{"formula": "ordered Sn0.5Ge0.5Se0.5Te0.5", "sg": "P4mm", "case": "(110) facet, 11.8 Å thick layer", "xc": "DFT-PBEsol", "mean nearest-neighbour distance [Å]": 2.671, "distance between the top and bottom atomic planes of the slab [Å]": 8.993, "shortest interatomic distance [Å]": 2.540}
{"formula": "KYF4", "sg": "R-3m", "case": "(11-20) surface, 6.0 Å film", "xc": "DFT-PBE", "mean nearest-neighbour distance [Å]": 2.244, "distance between the top and bottom atomic planes of the slab [Å]": 5.788, "shortest interatomic distance [Å]": 2.102}
{"formula": "Ga3PAs2", "sg": "Imm2", "case": "(100) facet, 3.9 Å thick layer", "xc": "DFT-PBEsol", "mean nearest-neighbour distance [Å]": 2.336, "distance between the top and bottom atomic planes of the slab [Å]": 2.577, "shortest interatomic distance [Å]": 2.288}
{"formula": "BiI3", "sg": "P-31m", "case": "2D sheet, 2-layer slab", "xc": "PBE+D3(BJ)", "mean nearest-neighbour distance [Å]": 3.096, "vertical height h between the lowest and highest atoms [Å]": 10.60, "mean spacing of neighbouring layers [Å]": 6.962}